Simulation summary

Compound & System & Functional & Mean length of the stretching bonds [Å] \\
\hline
α-cristobalite SiO₂(101) slab bearing 4.9 single silanols (≡Si-OH) per square nanometer of surface & band of the O-H stretch of OH bonded to Hf (the higher in wavenumber of 2 such; one mode per cell) at the reacting site before the step O-HfCl(OH)2* + H2O → O-Hf(OH)3* + HCl (earlier: HfCl4 binds at O-H and loses Cl as HCl, then H2O replaces the grafted group's Cl with OH, releasing HCl (twice)), 1.6 nm² cell & rev-vdW-DF2 & 0.969 \\